First-principles data

Within DFT (PBEsol), FeHf2PtSb2 [No. 122] (-2.4% isotropic strain within the (001) plane) is found to have a mh* (harmonic average over directions) of 1.423 m0, an energy relative to the unstrained structure of 20.82 meV per atom and an average in-plane stress (σxx + σyy)/2 (tensile > 0) of -7.312 GPa.